{"formula": "AlB4Sb3As2", "sg": "R3m", "xc": "PBEsol", "density of states N(E) averaged over approximately EF ± 0.2 eV [states/eV per atom]": 0.300}
{"formula": "Cr3Sn", "sg": "Pm-3n", "case": "on the lattice of Cr3Al", "xc": "LAK", "density of states N(E) averaged over approximately EF ± 0.2 eV [states/eV per atom]": 0.777, "highest spin moment of any atom [μB]": 0.000}
{"formula": "Ti4FeRh", "sg": "P4/mmm", "case": "-1.5% uniaxial deformation along [110]", "xc": "LAK", "density of states N(E) averaged over approximately EF ± 0.2 eV [states/eV per atom]": 0.700}
{"formula": "MnRhNiAl", "sg": "Pmmm", "xc": "PBEsol", "density of states N(E) averaged over approximately EF ± 0.2 eV [states/eV per atom]": 0.389, "⟨vF⟩ [10⁵ m/s]": 4.548, "degree of spin polarisation around EF [%]": 9.83, "highest spin moment of any atom [μB]": 3.476, "MCA energy (positive for easy-axis anisotropy) [meV per atom]": -0.092, "E_MCA/V (easy axis positive) [MJ/m³]": -1.168}
{"formula": "TeSe", "sg": "F-43m", "xc": "r²SCAN-L", "density of states N(E) averaged over approximately EF ± 0.2 eV [states/eV per atom]": 0.990, "⟨vF⟩ [10⁵ m/s]": 4.462, "energy per atom referenced to the P1 structure [meV per atom]": 545.2}
{"formula": "Hg3RbK2Bi2", "sg": "P3m1", "xc": "r2SCAN", "density of states N(E) averaged over approximately EF ± 0.2 eV [states/eV per atom]": 0.323}
{"formula": "Zr2CoNiSb2", "sg": "P-4m2", "xc": "PBEsol", "density of states N(E) averaged over approximately EF ± 0.2 eV [states/eV per atom]": 0.443, "Hill shear modulus [GPa]": 75.89, "modulus of elasticity (Hill average) [GPa]": 193.5, "second-order elastic constant C11 [GPa]": 239.3, "second-order elastic constant C12 [GPa]": 109.9, "second-order elastic constant C13 [GPa]": 80.48}
{"formula": "VPt4Si5", "sg": "P3m1", "xc": "HSE06", "density of states N(E) averaged over approximately EF ± 0.2 eV [states/eV per atom]": 0.245}
{"formula": "Sr3BiO6", "sg": "R-3", "xc": "LDA", "remark": "doubtful: the average over energy may be far from the value at the Fermi level itself, and can even change the other way", "density of states N(E) averaged over approximately EF ± 0.2 eV [states/eV per atom]": 1.140}
{"formula": "B20 PtAl", "sg": "P213", "case": "-1.6% uniaxial deformation along [001]", "xc": "HSE06", "density of states N(E) averaged over approximately EF ± 0.2 eV [states/eV per atom]": 0.150, "strain energy [meV per atom]": 2.615, "uniaxial tensile stress (negative in compression) [GPa]": -3.863}
{"formula": "ZrAu4", "sg": "I4/m", "case": "-1% biaxial strain in the (001) plane", "xc": "r²SCAN+SOC", "density of states N(E) averaged over approximately EF ± 0.2 eV [states/eV per atom]": 0.364, "strain energy [meV per atom]": 0.924, "average of the two in-plane principal stresses (tension taken as positive) [GPa]": -0.804}
{"formula": "BaCuPb2", "sg": "Cmcm", "case": "constrained to the BaCuSn2 lattice", "xc": "vdW-DF-cx", "density of states N(E) averaged over approximately EF ± 0.2 eV [states/eV per atom]": 0.441}
{"formula": "Cu7Cd", "sg": "Fm-3m", "case": "constrained to the Cu7In lattice", "xc": "r²SCAN+SOC", "density of states N(E) averaged over approximately EF ± 0.2 eV [states/eV per atom]": 0.302}
{"formula": "GaAl3N3Sb", "sg": "Cm", "xc": "AM05", "density of states N(E) averaged over approximately EF ± 0.2 eV [states/eV per atom]": 0.280}
{"formula": "BaTiP2", "sg": "R-3m", "case": "constrained to the BaHfP2 lattice", "xc": "PBEsol", "density of states N(E) averaged over approximately EF ± 0.2 eV [states/eV per atom]": 0.292, "⟨vF⟩ [10⁵ m/s]": 4.621}
{"formula": "Fe6CoPt2Mn", "sg": "P4mm", "xc": "r2SCAN", "density of states N(E) averaged over approximately EF ± 0.2 eV [states/eV per atom]": 0.578, "degree of spin polarisation around EF [%]": -8.44, "highest spin moment of any atom [μB]": 3.251}
{"formula": "TiRu2MoN4", "sg": "P-3m1", "case": "at a pressure of 3 GPa", "xc": "PBEsol", "density of states N(E) averaged over approximately EF ± 0.2 eV [states/eV per atom]": 0.769}
{"formula": "IrPdSi", "sg": "P4/nmm", "case": "constrained to the IrNiSi lattice", "xc": "r2SCAN", "density of states N(E) averaged over approximately EF ± 0.2 eV [states/eV per atom]": 0.549}
{"formula": "CrSbBi", "sg": "C2/m", "case": "on the lattice of MoSbBi", "xc": "rev-vdW-DF2", "remark": "doubtful: it relaxed to a cell whose proportions differ from the given one's by over 8%", "density of states N(E) averaged over approximately EF ± 0.2 eV [states/eV per atom]": 0.787}
{"formula": "Zr3NiGe2Si2", "sg": "Pmm2", "case": "at a pressure of 15 GPa", "xc": "BEEF-vdW", "density of states N(E) averaged over approximately EF ± 0.2 eV [states/eV per atom]": 0.388}
{"formula": "Fe2Pd3Ni3", "sg": "Pmmm", "xc": "LDA", "density of states N(E) averaged over approximately EF ± 0.2 eV [states/eV per atom]": 0.819, "degree of spin polarisation around EF [%]": -61.84, "highest spin moment of any atom [μB]": 3.087}
{"formula": "TiCu2Al", "sg": "Fm-3m", "case": "+1.2% biaxial strain in the (111) plane", "xc": "PBEsol", "density of states N(E) averaged over approximately EF ± 0.2 eV [states/eV per atom]": 0.433, "⟨vF⟩ [10⁵ m/s]": 4.887, "strain energy [meV per atom]": 3.435, "average of the two in-plane principal stresses (tension taken as positive) [GPa]": 3.820}
{"formula": "W2CoAg", "sg": "Pmm2", "case": "at a pressure of 4 GPa", "xc": "rev-vdW-DF2", "density of states N(E) averaged over approximately EF ± 0.2 eV [states/eV per atom]": 0.817, "⟨vF⟩ [10⁵ m/s]": 3.303}
{"formula": "Ti2Sb2TeSe", "sg": "Imm2", "case": "at a pressure of 1 GPa", "xc": "r²SCAN+rVV10", "density of states N(E) averaged over approximately EF ± 0.2 eV [states/eV per atom]": 0.193}
{"formula": "Cs2KVBr6", "sg": "Fm-3m", "case": "constrained to the Cs2KVCl6 lattice", "xc": "TM", "remark": "doubtful: the average over energy may be far from the value at the Fermi level itself, and can even change the other way", "density of states N(E) averaged over approximately EF ± 0.2 eV [states/eV per atom]": 0.698}
{"formula": "TaPd3Si5", "sg": "Imm2", "xc": "PBEsol", "density of states N(E) averaged over approximately EF ± 0.2 eV [states/eV per atom]": 0.522}
{"formula": "MoRu3Ni2", "sg": "Amm2", "case": "-1% uniaxial deformation along [100]", "xc": "r²SCAN+rVV10", "density of states N(E) averaged over approximately EF ± 0.2 eV [states/eV per atom]": 0.982, "strain energy [meV per atom]": 1.776, "uniaxial tensile stress (negative in compression) [GPa]": -4.345}
{"formula": "AlB4Sb3P2", "sg": "Fmm2", "xc": "rev-vdW-DF2", "density of states N(E) averaged over approximately EF ± 0.2 eV [states/eV per atom]": 0.287}
{"formula": "NbRuCoPt", "sg": "Pmmm", "case": "under biaxial strain of +1.5% in the (001) plane", "xc": "SCAN", "density of states N(E) averaged over approximately EF ± 0.2 eV [states/eV per atom]": 0.584, "⟨vF⟩ [10⁵ m/s]": 4.095}
{"formula": "AgCuAu2Sn2", "sg": "Immm", "xc": "r2SCAN", "density of states N(E) averaged over approximately EF ± 0.2 eV [states/eV per atom]": 0.315}
{"formula": "AgIn6Sn", "sg": "P4/mmm", "xc": "PBEsol", "remark": "doubtful", "density of states N(E) averaged over approximately EF ± 0.2 eV [states/eV per atom]": 0.464}
{"formula": "SnRhF6", "sg": "R-3", "xc": "LDA", "density of states N(E) averaged over approximately EF ± 0.2 eV [states/eV per atom]": 0.366}